When MgAu2HfS4 (P2/m) is calculated with hybrid DFT (HSE06), the V/N is 22.6 Å^3/atom. We ran DFT (r2SCAN) on hexagonal α-Al₂S₃ and found that its magnetic moment is 0.00 μ_B/atom. We ran r²SCAN, from the optical spectrum on LaTeS (P4/nmm) and found that its plasma frequency of the conduction electrons is 5.28 eV. When Ta₂Nb₈O₇ (P4/mmm) is calculated with DFT (r2SCAN), the magnetic moment is 0.00 μ_B/atom. When Ag₂Zn₂Se₃ (I4̄m2) is calculated with r²SCAN+rVV10, the shear modulus G is 21 GPa and the elastic modulus is 58 GPa. We ran DFT (r2SCAN) on ScMgB₄ (P6/mmm) and found that its density is 3.17 g/cm³, its energy relative to the most stable decomposition products is 6 meV atom⁻¹, its cohesive energy per atom is 5.62 eV per atom and its D(EF) is 0.15 per eV per atom. When ordered ZnSn₀.₅Ge₀.₅P₂ (I4̄) is calculated with DFT (r2SCAN), the magnetic moment is 0.00 μ_B/atom. We ran Monte Carlo on r²SCAN's valleys on Cd₂Si₃Se₆S₂ (P2) (bands: r2scan, direction: fastest, kelvin: 300, field: 100, length: 50) and found that its transient electron drift velocity averaged over the initial 50 nm at 100 kV/cm is 0.91 10⁷ cm/s and its MC-simulated electron mobility μn along the applied field is 150 cm² V⁻¹ s⁻¹.